Computed values

Task: estimate the LDA result for wurtzite GaN containing 33.3 at.% lanthanum relative to total cations ((0001) monodomain film, in-plane biaxial strain -2%, a single quasi-random Ga<sub>32</sub>La<sub>16</sub>N<sub>48</sub> configuration) (remark: not checked against measurements).
Answer: stiffness matrix element C11 199 GPa, stiffness matrix element C12 115 GPa, stiffness matrix element C13 103 GPa, stiffness matrix element C33 238 GPa and stiffness matrix element C44 36 GPa

Q: What does LDA give for polar orthorhombic (Pca21) Hf<sub>0.5</sub>Zr<sub>0.5</sub>O<sub>2</sub> with Ba on 3.12% of the cation sites and compensating vacancies on 1.56% of the O sites (biaxially strained (-2%) (111) film, one Zr<sub>16</sub>Hf<sub>15</sub>BaO<sub>63</sub> special quasi-random supercell, monodomain state, direction 1 the long axis and direction 3 the polar axis, with P measured from fluorite) (remark: not checked against measurements)?
A: The stiffness matrix element C11 is 428 GPa, the stiffness matrix element C22 is 374 GPa, the stiffness matrix element C33 is 348 GPa, the stiffness matrix element C23 is 123 GPa, the stiffness matrix element C13 is 141 GPa and the stiffness matrix element C12 is 179 GPa.

Task: estimate the r2SCAN+rVV10 result for polar Pca2₁ ZrO<sub>2</sub> with cation-site fractions of 6.25% Sc and 6.25% Nb (zero stress, single Zr<sub>28</sub>Sc<sub>2</sub>Nb<sub>2</sub>O<sub>64</sub> SQS, single domain, axis 1 ∥ long axis, axis 3 ∥ P (fluorite reference)) (remark: not checked against measurements).
Answer: stiffness matrix element C11 363 GPa, stiffness matrix element C22 382 GPa, stiffness matrix element C33 371 GPa, stiffness matrix element C23 123 GPa, stiffness matrix element C13 104 GPa and stiffness matrix element C12 139 GPa

Q: What does r2SCAN+rVV10 give for polar orthorhombic (Pca21) ZrO2 ((101) film at +1% biaxial strain, single domain, axis 1 the long one and 3 along the polarization as counted from fluorite) (remark: not checked against measurements)?
A: The stiffness matrix element C11 is 351 GPa, the stiffness matrix element C22 is 390 GPa, the stiffness matrix element C33 is 374 GPa, the stiffness matrix element C23 is 123 GPa, the stiffness matrix element C13 is 101 GPa and the stiffness matrix element C12 is 129 GPa.

Task: estimate the r2SCAN result for wurtzite Al<sub>0.75</sub>Sc<sub>0.25</sub>N containing 16.7 at.% yttrium relative to total cations ((0001) monodomain film, in-plane biaxial strain +1%, a single quasi-random Al<sub>28</sub>Sc<sub>12</sub>Y<sub>8</sub>N<sub>48</sub> configuration) (remark: not checked against measurements).
Answer: stiffness matrix element C11 257 GPa, stiffness matrix element C12 135 GPa, stiffness matrix element C13 124 GPa, stiffness matrix element C33 182 GPa and stiffness matrix element C44 97 GPa

Q: What does r2SCAN give for wurtzite AlN with La on 16.7% of the cation sites, with the dopants confined to every second basal plane (stress-free, Al40La8N48 cell, single domain) (remark: not checked against measurements)?
A: The stiffness matrix element C11 is 280 GPa, the stiffness matrix element C12 is 118 GPa, the stiffness matrix element C13 is 99 GPa, the stiffness matrix element C33 is 317 GPa and the stiffness matrix element C44 is 65 GPa.

Q: What does r2SCAN+rVV10 give for wurtzite AlN with In on 16.7% of the cation sites ((0001) film at +1% biaxial strain, one quasi-random Al40In8N48 cell, single domain) (remark: not checked against measurements)?
A: The stiffness matrix element C11 is 349 GPa, the stiffness matrix element C12 is 122 GPa, the stiffness matrix element C13 is 104 GPa, the stiffness matrix element C33 is 336 GPa and the stiffness matrix element C44 is 107 GPa.

Q: What does HSE06 give for cation-substituted wurtzite AlN with 12.5 Mg and 12.5 Zr atoms per 100 cation sites and the dopants filling whole columns normal to the basal plane (no applied stress or strain, Al<sub>36</sub>Mg<sub>6</sub>Zr<sub>6</sub>N<sub>48</sub> cell, mono-domain) (remark: not checked against measurements)?
A: The stiffness matrix element C11 is 335 GPa, the stiffness matrix element C12 is 145 GPa, the stiffness matrix element C13 is 116 GPa, the stiffness matrix element C33 is 287 GPa and the stiffness matrix element C44 is 109 GPa.

Q: What does r2SCAN give for wurtzite-type Ga<sub>0.75</sub>Sc<sub>0.25</sub>N containing O at 6.25% of anion sites and charge-balancing cation vacancies at 2.08% of cation sites (fully relaxed, single Ga<sub>35</sub>Sc<sub>12</sub>N<sub>45</sub>O<sub>3</sub> SQS, single domain) (remark: not checked against measurements)?
A: The stiffness matrix element C11 is 284 GPa, the stiffness matrix element C12 is 130 GPa, the stiffness matrix element C13 is 113 GPa, the stiffness matrix element C33 is 252 GPa and the stiffness matrix element C44 is 76 GPa.

Q: What does LDA give for wurtzite AlN with Zn on 16.7% of the cation sites and Si on 16.7% of the cation sites ((0001) film at +2% biaxial strain, one quasi-random Al32Zn8Si8N48 cell, single domain) (remark: not checked against measurements)?
A: The stiffness matrix element C11 is 344 GPa, the stiffness matrix element C12 is 112 GPa, the stiffness matrix element C13 is 108 GPa, the stiffness matrix element C33 is 328 GPa and the stiffness matrix element C44 is 110 GPa.

Task: estimate the LDA result for polar orthorhombic (Pca21) Hf<sub>0.5</sub>Zr<sub>0.5</sub>O<sub>2</sub> with Be on 3.12% of the cation sites and compensating vacancies on 1.56% of the O sites (biaxially strained (-2%) (001) film, one Zr<sub>16</sub>Hf<sub>15</sub>BeO<sub>63</sub> special quasi-random supercell, monodomain state, direction 1 the long axis and direction 3 the polar axis, with P measured from fluorite) (remark: not checked against measurements).
Answer: stiffness matrix element C11 424 GPa, stiffness matrix element C22 374 GPa, stiffness matrix element C33 392 GPa, stiffness matrix element C23 131 GPa, stiffness matrix element C13 130 GPa and stiffness matrix element C12 184 GPa

Task: estimate the r2SCAN+rVV10 result for wurtzite Al<sub>0.75</sub>Sc<sub>0.25</sub>N with substitutional Zn (2.08% of cations) and substitutional O (2.08% of anions) (fully relaxed, single Al<sub>35</sub>Sc<sub>12</sub>ZnN<sub>47</sub>O SQS, single domain) (remark: not checked against measurements).
Answer: stiffness matrix element C11 326 GPa, stiffness matrix element C12 147 GPa, stiffness matrix element C13 130 GPa, stiffness matrix element C33 248 GPa and stiffness matrix element C44 103 GPa

Task: estimate the r2SCAN result for wurtzite Al0.67Sc0.33N with In on 8.33% of the cation sites (stress-free, one quasi-random Al28Sc16In4N48 cell, single domain) (remark: not checked against measurements).
Answer: stiffness matrix element C11 295 GPa, stiffness matrix element C12 143 GPa, stiffness matrix element C13 127 GPa, stiffness matrix element C33 214 GPa and stiffness matrix element C44 94 GPa

Task: estimate the LDA result for polar orthorhombic (Pca21) HfO2 with Be on 6.25% of the cation sites and compensating vacancies on 3.12% of the O sites (stress-free, one quasi-random Hf30Be2O62 cell, single domain, axis 1 the long one and 3 along the polarization as counted from fluorite) (remark: not checked against measurements).
Answer: stiffness matrix element C11 365 GPa, stiffness matrix element C22 384 GPa, stiffness matrix element C33 387 GPa, stiffness matrix element C23 135 GPa, stiffness matrix element C13 125 GPa and stiffness matrix element C12 148 GPa

Q: What does r2SCAN give for polar orthorhombic (Pca21) ZrO<sub>2</sub> with Ba on 6.25% of the cation sites and compensating vacancies on 3.12% of the O sites (biaxially strained (+2%) (111) film, one Zr<sub>30</sub>Ba<sub>2</sub>O<sub>62</sub> special quasi-random supercell, monodomain state, direction 1 the long axis and direction 3 the polar axis, with P measured from fluorite) (remark: not checked against measurements; the polar phase is strongly distorted)?
A: The stiffness matrix element C11 is 223 GPa, the stiffness matrix element C22 is 305 GPa, the stiffness matrix element C33 is 320 GPa, the stiffness matrix element C23 is 86 GPa, the stiffness matrix element C13 is 56 GPa and the stiffness matrix element C12 is 64 GPa.

Task: estimate the HSE06 result for B-doped wurtzite AlN with B on 16.7% of cation sites, confined to alternate (0001) planes (no applied stress or strain, Al<sub>40</sub>B<sub>8</sub>N<sub>48</sub> cell, mono-domain) (remark: not checked against measurements).
Answer: stiffness matrix element C11 400 GPa, stiffness matrix element C12 137 GPa, stiffness matrix element C13 118 GPa, stiffness matrix element C33 410 GPa and stiffness matrix element C44 129 GPa

Task: estimate the PBEsol result for wurtzite ZnO with 2.08% of the anions replaced by S (no applied stress or strain, Zn<sub>48</sub>O<sub>47</sub>S cell, mono-domain) (remark: not checked against measurements).
Answer: stiffness matrix element C11 200 GPa, stiffness matrix element C12 122 GPa, stiffness matrix element C13 107 GPa, stiffness matrix element C33 214 GPa and stiffness matrix element C44 36 GPa

Q: What does LDA give for wurtzite-type AlN with magnesium substituted on 6.25% and tungsten on 2.08% of the cation sites (fully relaxed, single Al<sub>44</sub>Mg<sub>3</sub>WN<sub>48</sub> SQS, single domain) (remark: not checked against measurements)?
A: The stiffness matrix element C11 is 371 GPa, the stiffness matrix element C12 is 141 GPa, the stiffness matrix element C13 is 114 GPa, the stiffness matrix element C33 is 321 GPa and the stiffness matrix element C44 is 109 GPa.

Q: What does r2SCAN+rVV10 give for Gd/F co-substituted polar orthorhombic HfO<sub>2</sub>, Gd at 6.25% of the cation sublattice and F at 3.12% of the anion sublattice (zero stress, single Hf<sub>30</sub>Gd<sub>2</sub>O<sub>62</sub>F<sub>2</sub> SQS, single domain, axis 1 ∥ long axis, axis 3 ∥ P (fluorite reference)) (remark: not checked against measurements)?
A: The stiffness matrix element C11 is 385 GPa, the stiffness matrix element C22 is 403 GPa, the stiffness matrix element C33 is 395 GPa, the stiffness matrix element C23 is 134 GPa, the stiffness matrix element C13 is 117 GPa and the stiffness matrix element C12 is 153 GPa.

Task: estimate the PBEsol result for ZrO<sub>2</sub>, polar orthorhombic Pca21 structure, O sublattice 1.56% vacant with no charge compensation (monodomain (111) film under -2% biaxial epitaxial strain, Zr<sub>32</sub>O<sub>63</sub> cell, long axis along 1, polarization (relative to fluorite) along 3) (remark: not checked against measurements).
Answer: stiffness matrix element C11 406 GPa, stiffness matrix element C22 379 GPa, stiffness matrix element C33 338 GPa, stiffness matrix element C23 127 GPa, stiffness matrix element C13 131 GPa and stiffness matrix element C12 176 GPa

Q: What does PBEsol give for wurtzite-type Al<sub>0.83</sub>Sc<sub>0.17</sub>N containing O at 12.5% of anion sites and charge-balancing cation vacancies at 4.17% of cation sites (fully relaxed, single Al<sub>38</sub>Sc<sub>8</sub>N<sub>42</sub>O<sub>6</sub> SQS, single domain) (remark: not checked against measurements)?
A: The stiffness matrix element C11 is 299 GPa, the stiffness matrix element C12 is 130 GPa, the stiffness matrix element C13 is 119 GPa, the stiffness matrix element C33 is 224 GPa and the stiffness matrix element C44 is 94 GPa.

Task: estimate the HSE06 result for wurtzite-type AlN with calcium substituted on 4.17% and vanadium on 2.08% of the cation sites (fully relaxed, single Al<sub>45</sub>Ca<sub>2</sub>VN<sub>48</sub> SQS, single domain) (remark: not checked against measurements).
Answer: stiffness matrix element C11 374 GPa, stiffness matrix element C12 138 GPa, stiffness matrix element C13 114 GPa, stiffness matrix element C33 342 GPa and stiffness matrix element C44 112 GPa

Task: estimate the PBEsol result for polar orthorhombic (Pca21) ZrO<sub>2</sub> with Mg on 3.12% of the cation sites and compensating vacancies on 1.56% of the O sites (biaxially strained (-2%) (001) film, one Zr<sub>31</sub>MgO<sub>63</sub> special quasi-random supercell, monodomain state, direction 1 the long axis and direction 3 the polar axis, with P measured from fluorite) (remark: not checked against measurements).
Answer: stiffness matrix element C11 409 GPa, stiffness matrix element C22 371 GPa, stiffness matrix element C33 393 GPa, stiffness matrix element C23 145 GPa, stiffness matrix element C13 134 GPa and stiffness matrix element C12 189 GPa

Q: What does r2SCAN+rVV10 give for wurtzite AlN with La on 33.3% of the cation sites ((0001) film at -2% biaxial strain, one quasi-random Al32La16N48 cell, single domain) (remark: not checked against measurements)?
A: The stiffness matrix element C11 is 219 GPa, the stiffness matrix element C12 is 130 GPa, the stiffness matrix element C13 is 104 GPa, the stiffness matrix element C33 is 244 GPa and the stiffness matrix element C44 is 40 GPa.